At the HSE06 level, Br2Cl2I2Rb2Te (C2/m) (uniaxial strain ε = -3% along [010]) shows a longest center-to-vertex distance in the I coordination polyhedron of 2.924 Å and an average strain perpendicular to the loading direction of 1.237 %.

At the HSE06+D3 level, Cl3I (P-1) (under an applied pressure of 1.5 GPa) shows a longest center-to-vertex distance in the I coordination polyhedron of 2.348 Å and a relative volume change of -14.91 %.

According to r²SCAN+D3(BJ), C6H3I2NSe3 (P-1) has a longest center-to-vertex distance in the I coordination polyhedron of 2.106 Å.

According to HSE06+D3, IAtCl2 (P-1) has a longest center-to-vertex distance in the I coordination polyhedron of 2.545 Å.

At the HSE06+D3 level, CF3I3Si (C2/m) (under an applied pressure of 1.5 GPa) shows a longest center-to-vertex distance in the I coordination polyhedron of 2.399 Å and a relative volume change of -17.81 %.

At the HSE06+D3 level, ScOI (C2/m) (-3% biaxial strain in the (100) plane) shows a longest center-to-vertex distance in the I coordination polyhedron of 4.351 Å and an ε⊥ (normal to the (100) plane) of 1.481 %.

At the HSE06 level, NaAgI6 (P-1) (+1.5% biaxial strain in the (001) plane) shows a longest center-to-vertex distance in the I coordination polyhedron of 2.721 Å and an ε⊥ (normal to the (001) plane) of -1.853 %.

At the r²SCAN+rVV10 level, CdGeI4 (C2/m) (under an applied pressure of 8 GPa) shows a longest center-to-vertex distance in the I coordination polyhedron of 2.906 Å and a relative volume change of -19.53 %.